First-principles data

cubic PtPS(0 0 1) slab [P2$_1$3], 8.7 Å thick film
functional: r²SCAN
surface energy per unit area: 0.41 J/m^2

ScGaN2 [Cm], (010) surface, 8.4 Å film
functional: GGA-PBEsol
surface energy per unit area: 1.44 J/m^2